{"formula": "AgPSr", "sg": "I4_1md", "xc": "DFT (r2SCAN)", "field gradient Vzz (P) [×10²¹ V/m²]": -4.50, "field gradient's asymmetry (P)": 0.12}
{"formula": "CaO19Ti8Zn2", "sg": "P1", "xc": "DFT (r2SCAN)", "theoretical band gap [eV]": 3.05}
{"formula": "CuMg2Ni", "sg": "Fm-3m", "xc": "DFT (r2SCAN)", "mean Bader charge (Mg) [e]": 1.56, "mean Bader charge (Ni) [e]": -1.66, "mean Bader charge (Cu) [e]": -1.45}
{"formula": "C16H30Si2", "sg": "P-1", "xc": "r2SCAN+rVV10", "mean electron effective mass [electron masses]": 18.00}
{"formula": "C14H24Cl12MnN8Nb6", "sg": "Fm-3m", "xc": "r2SCAN+rVV10", "mean Bader basin volume (Mn) [Å³]": 10.0, "mean Bader basin volume (Nb) [Å³]": 13.6, "mean Bader basin volume (C) [Å³]": 10.7, "mean Bader basin volume (N) [Å³]": 18.7, "mean Bader basin volume (H) [Å³]": 6.0, "mean Bader basin volume (Cl) [Å³]": 27.3}
{"formula": "Au6CoZn12", "sg": "R-3m", "xc": "DFT (r2SCAN)", "mean Bader charge (Co) [e]": 0.07, "mean Bader charge (Au) [e]": -0.66, "mean Bader charge (Zn) [e]": 0.32}
{"formula": "Tl2Ni2TeO6", "sg": "C2/m", "xc": "r2SCAN+U", "field gradient Vzz (Te) [×10²¹ V/m²]": 4.78, "field gradient's asymmetry (Te)": 0.38}
{"formula": "NTa3Ti3", "sg": "Fd-3m", "xc": "DFT (r2SCAN)", "states at the Fermi level per eV per atom of its element (Ti 3d)": 0.99, "states at the Fermi level per eV per atom of its element (Ta 5d)": 0.91, "states at the Fermi level per eV per atom of its element (N 2p)": 0.12}
{"formula": "CuGd2RbSe4", "sg": "Cmcm", "xc": "r2SCAN+rVV10", "electrons per atom (filled shells, Rb 4p)": 6.0, "band centre from the valence band top (filled shells, Rb 4p) [eV]": -10.75, "electrons per atom (filled shells, Gd 5d)": 1.9, "electrons per atom (filled shells, Gd 4f)": 7.1, "band centre from the valence band top (filled shells, Gd 4f) [eV]": -5.17, "electrons per atom (filled shells, Cu 3d)": 9.7}
{"formula": "As4GaNa3Sr3", "sg": "P6_3mc", "xc": "r2SCAN+rVV10", "bulk modulus [GPa]": 38}
{"formula": "AgBiMgTe3", "sg": "P2_1/m", "xc": "r2SCAN+rVV10", "mean Bader basin volume (Ag) [Å³]": 20.5, "mean Bader basin volume (Bi) [Å³]": 27.6, "mean Bader basin volume (Mg) [Å³]": 7.2, "mean Bader basin volume (Te) [Å³]": 40.3}
{"formula": "Al3Au2In", "sg": "P-4m2", "xc": "DFT (r2SCAN)", "states at the Fermi level per eV per atom of its element (Au 5d)": 0.050, "states at the Fermi level per eV per atom of its element (In 5s)": 0.034, "states at the Fermi level per eV per atom of its element (In 5p)": 0.32, "states at the Fermi level per eV per atom of its element (Al 3p)": 0.30}